Q: What does r2SCAN give for BaBe2MgB2O6F2 (P-3)?
A: The harmonic mean of the directional hole effective masses is 1.632 m_0.

Q: What does r2SCAN give for Li2MnCl4 (No. 82) (remark: doubtful)?
A: The harmonic mean of the directional hole effective masses is 3.313 m_0.

Q: What does PBEsol give for BaBi2Ga2O7 (No. 155) (with the lattice vectors of BaBi2Al2O7)?
A: The harmonic mean of the directional hole effective masses is 1.327 m_0.

Task: estimate the PBEsol result for GaLuO3 (No. 10) (remark: doubtful).
Answer: harmonic mean of the directional hole effective masses 2.372 m_0

Q: What does r2SCAN+D4 give for SiH3F (No. 14) (strained +2.25% in shear between [001] and [010]) (remark: doubtful)?
A: The harmonic mean of the directional hole effective masses is 2.455 m_0.

Q: What does r2SCAN give for ordered In0.25Al0.75As0.75P0.25 (No. 38)?
A: The harmonic mean of the directional hole effective masses is 0.242 m_0.

Q: What does rev-vdW-DF2 give for TiNBr (No. 166) ((0001) biaxial strain, ε = -0.75%)?
A: The harmonic mean of the directional hole effective masses is 0.940 m_0, the elastic strain energy is 1.374 meV/atom and the mean in-plane stress σ_∥ (positive = tensile) is -1.752 GPa.

Q: What does r2SCAN+D3(BJ) give for ordered Hf0.25Zr0.75Se3 (No. 8) (ε = +3% along [010], all other strain components zero)?
A: The harmonic mean of the directional hole effective masses is 0.642 m_0, the elastic strain energy is 8.544 meV/atom and the applied uniaxial stress (σ > 0 for tension) is 3.708 GPa.

Task: estimate the PBEsol result for NaHCl2 (No. 58) (uniaxial strain ∥ [010]: +4.5%).
Answer: harmonic mean of the directional hole effective masses 1.311 m_0, elastic strain energy 2.316 meV/atom and applied uniaxial stress (σ > 0 for tension) 0.837 GPa

Task: estimate the r2SCAN result for PbZrO3 (No. 148) (uniaxial strain ∥ [0001]: +1.5%).
Answer: harmonic mean of the directional hole effective masses 0.804 m_0, elastic strain energy -0.054 meV/atom and applied uniaxial stress (σ > 0 for tension) 0.170 GPa

Task: estimate the vdW-DF-cx result for C12H36Cl12O6S6Tc3 (No. 2) (under 3 GPa) (remark: doubtful).
Answer: harmonic mean of the directional hole effective masses 5.438 m_0

Task: estimate the r2SCAN+D3(BJ) result for PbFCl-type BiOBr ((001) biaxial strain, ε = -3%).
Answer: harmonic mean of the directional hole effective masses 1.011 m_0, median ħω of optical transitions 6.130 eV, elastic strain energy 19.04 meV/atom and mean in-plane stress σ_∥ (positive = tensile) -4.902 GPa